Ca3YLu2Rh6 (Cmmm) was studied in GGA-PBEsol, where its formation energy equals -0.59 eV per atom.
Within GGA-PBEsol, Hf3ZrPd2 (P4mm) is found to have a formation energy of -0.51 eV per atom.
Within r²SCAN, SiC2As4 (Pn-3m) is found to have a formation energy of 1.72 eV per atom.
Sc2NiAl8 (P4/mmm) was studied in MACE-MPA-0 (machine-learned potential), where its formation energy equals -0.47 eV per atom.
Ti2Ru3In (P4/mmm) was studied in GGA-PBEsol, where its formation energy equals -0.52 eV per atom.
Within PET-OMAD-S (machine-learned potential), KRbNa2Cd2Te4 (C222) is found to have a formation energy of -0.75 eV per atom.
Ga4AlInAs2Sb4 (C2) was studied in r2SCAN+rVV10+SOC, where its formation energy equals -0.26 eV per atom.
Hf2TiS4Se2 (Cm) was studied in r2SCAN+D3(BJ), where its formation energy equals -1.67 eV per atom.
Within vdW-DF-cx, Sr3Ca2ZnN3Cl3 (Cm) is found to have a formation energy of -1.72 eV per atom.
Within DFT-LDA, Ag2TiS3 (Cc) (remark: doubtful: it includes the strain energy of another functional's geometry) is found to have a formation energy of -0.65 eV per atom.
Within HSE, Fr2KYI6 (Fm-3m) (remark: doubtful: it includes the strain energy of another functional's geometry) is found to have a formation energy of -1.71 eV per atom.
Ta8Si3C (P422) was studied in HSE, where its formation energy equals -0.49 eV per atom.